{"formula": "MgMn2Rh3(110) slab", "sg": "P4/mmm, no. 123", "case": "8.5 Å film", "xc": "r2SCAN+rVV10", "electron work function [eV]": 4.51}
{"formula": "Fe2Co3Pt4", "sg": "C2/m", "case": "(001) surface, 22.5 Å film", "xc": "LDA", "D(E) averaged from about 0.2 eV below to about 0.2 eV above E_F [states/eV per atom]": 1.065, "spin polarization near the Fermi level [%]": -55.42, "maximum spin magnetic moment on a single atom [μB]": 2.811}